Simulation summary

According to r²SCAN+rVV10, Rb2NbI4Br2 in C2/m has an energy separation to the next valence band of the same spin of 0.69 eV. According to r²SCAN, YNi4Zn in #216 has an interband ε2 at 0.5 eV of 56, an interband ε2 at 0.75 eV of 81, an interband ε2 at 1 eV of 46, an interband ε2 at 1.25 eV of 39, an interband ε2 at 1.5 eV of 36 and an interband ε2 at 2 eV of 18. At the r²SCAN level, La3Pt5Zn6 in #59 shows a calculated Eg (with SOC) of 0.00 eV. At the r²SCAN+U level, MnNbO3 in #2 shows a me* at 18° from a of 1.6 m₀, a me* at 11° from b of 1.7 m₀ and an electron effective mass me* at 3° from the (001) normal of 6.2 m₀. According to r²SCAN+rVV10, Sr2InBiAs in #11 has an unscreened Drude ħω_p of 4.03 eV, a smallest principal Drude plasma energy ħω_p of 0.61 eV, a lowest plasmon energy of 11.79 eV, a solar absorptance of an opaque sample of 49 %, a fraction of daylight transmitted by a 10-nm-thick film of 48 % and a width of the photon-energy range with hyperbolic dispersion of 1.18 eV. At the r²SCAN+U level, U2NpO6 in #164 shows a volume per atom of 13.6 Å³/atom. According to r²SCAN+rVV10, LiBaInSb2 in #119 has a lithium electric field gradient (Vzz) of -0.057 ×10²¹ V/m², an EFG asymmetry parameter η at the Li site of 0.00, a Li quadrupolar coupling magnitude of 0.055 MHz, a max. NQR freq. (Li) of 0.028 MHz, a barium electric field gradient (Vzz) of 1.48 ×10²¹ V/m² and an EFG asymmetry parameter η at the Ba site of 0.00. According to HSE06, Ca3Au2Pb in #123 has a calculated E_gap of 0.00 eV. At the r²SCAN level, CaSiN2 (calcium silicon nitride) in #64 shows a Si–N nearest-neighbor distance of 1.71 angstrom and a Ca–N nearest-neighbor distance of 2.34 angstrom. At the HSE06 level, ordered Ga0.5Al0.5PS4 in #16 shows a calculated direct band gap of 3.82 eV and a calculated Eg (with SOC) of 3.71 eV. According to r²SCAN, K2BaPa2O7 in #139 has a Bader partial charge averaged over K sites of 0.86 e, a Bader partial charge averaged over Ba sites of 1.60 e, a Bader partial charge averaged over Pa sites of 2.91 e and a Bader partial charge averaged over O sites of -1.31 e. At the r²SCAN+U level, LiV2O2F3 in #9 shows a ΔEf of -2.88 eV per atom. At the r²SCAN level, Ca2Pd4GaSb3 in #115 shows a reflectivity (450 nm) of 28 %, a reflectivity (550 nm) of 57 %, a reflectivity (633 nm) of 63 % and a reflectivity (650 nm) of 64 %. At the r²SCAN level, PdCd2Ga in #194 shows a 4p orbital population per Ga atom (occupied states) of 2.8 and an occupied Ga 4p band center relative to the Fermi level of -3.15 eV. According to r²SCAN, the 121Sb Mössbauer spectrum of Ti2VSb in Ama2 has an isomer shift (IS) at the Sb site relative to InSb of 3.10 mm/s, a quadrupole coupling eQV_zz at the Sb site of -1.21 mm/s, an antimony electric field gradient (Vzz) of 2.76 ×10²¹ V/m² and an EFG asymmetry parameter η at the Sb site of 0.63. According to r²SCAN, Zn4B2S6O25 in #147 has a S quadrupolar coupling magnitude of 3.84 MHz and a max. NQR freq. (S) of 2.00 MHz. According to r²SCAN, UOs4B4 in #142 has a Fermi-level density of states g(EF) in the presence of SOC of 0.27 per eV per atom. According to r²SCAN, FeGa4 in #229 has a slope of ln(magnetic moment) vs. ln(volume) of 1.22 and a bulk modulus of 86.8 GPa. According to r²SCAN+rVV10, rocksalt potassium chloride has a shear modulus μ of 11.0 GPa, a modulus of elasticity in tension of 28.0 GPa, a Poisson's coefficient ν of 0.28, a mass per unit volume of 2.04 g cm⁻³, a bulk modulus of 21.0 GPa and a universal anisotropy index A^U of 2.4. In experiments on it, the shear modulus is 10.5 GPa (treated as isotropic solid), the Young's modulus is 25 GPa (cubic, 293 K, polycrystal average from single-crystal data), the Poisson's ratio is 0.278 (NaCl structure, polycrystal, 298 K, Voigt-Reuss-Hill average of single-crystal constants, from single-crystal elastic constants), the density is 1.99 g/cm³ (300 K) and the bulk modulus is 17.4 GPa (NaCl structure, 298 K, adiabatic). At the r²SCAN+rVV10 level, BaTi3Bi4 in #69 shows an interband ε2 at 3 eV of 13 and an interband ε2 at 5 eV of 9.9. According to r²SCAN+rVV10, Sn3SbTe4 in #139 has a reflectance trough wavelength of 500 nm and a dip reflectivity R_dip of 72 %. At the r²SCAN shifted to the HSE06 gap level, Li3Y2US6 in #12 shows a static refractive index n(0) of 2.67, an electronic dielectric constant of 7.11, a real part of the complex refractive index at 589 nm of 2.19, a Δn (long-wavelength limit) of 0.507, a Δn at 589 nm of 0.225 and a direct-transition absorption onset at α = 1 × 10⁴ cm⁻¹ of 0.97 eV. At the r²SCAN level, Pt2AuAl4 in #12 shows an ε1 at 633 nm of -7.4 and an Im(ε) at 633 nm of 9.6. According to r²SCAN+U, ordered K0.5Li0.5PuO2 in #63 has a ΔEf of -2.87 eV per atom. At the r²SCAN level, manganoquadratite (AgMnAsS3) shows a calculated direct band gap of 1.39 eV. At the r²SCAN+rVV10 shifted to the HSE06 gap level, HgScF5 in Immm shows a direct-transition absorption onset at α = 1 × 10⁴ cm⁻¹ of 5.85 eV, a calculated absorption onset relative to the band gap of 0.97 eV, a direct-transition absorption onset at α = 10 × 10⁴ cm⁻¹ of 6.15 eV, a 589 nm absorption coefficient due to k-conserving transitions of 0.00 per μm and an ideal solar conversion efficiency of a 0.5 micron thick PV cell without phonon-assisted absorption of 0.0 %. At the r²SCAN level, Ca7CrN6 in #60 shows a hole mass along the a-axis of 1.5 m₀ and a hole effective mass along the c axis of 2.2 m₀. According to r²SCAN, SnRuS in #14 has an unscreened Drude ħω_p of 2.23 eV, a smallest principal Drude plasma energy ħω_p of 1.85 eV, a lowest plasmon energy of 19.36 eV, a solar absorptance of an opaque sample of 52 %, a fraction of daylight transmitted by a 10-nm-thick film of 28 % and a width of the photon-energy range with hyperbolic dispersion of 0.00 eV. According to HSE06, MnTi2S4 in R3m has a calculated E_gap of 0.95 eV. At the r²SCAN+rVV10 level, Li2YNpTe4 in #10 shows a conduction-band density-of-states effective mass of 0.93 m₀, a conduction-band effective DOS at 300 K of 2.2e+19 cm⁻³, an energy offset of the next same-spin conduction band of 0.01 eV, a mh* of 0.61 m₀, a hole density-of-states effective mass of 1.6 m₀ and an effective density of states at the valence band edge at 300 K of 5.1e+19 cm⁻³. According to r²SCAN, Ti4RhC2S in P-6m2 has a Ti–C nearest-neighbor distance of 2.14 angstrom, a Ti–S nearest-neighbor distance of 2.48 angstrom and a Ti–Rh nearest-neighbor distance of 2.67 angstrom. At the r²SCAN+rVV10 level, Y6As5 in C2/m shows an elastic constant C46 of 16.0 GPa.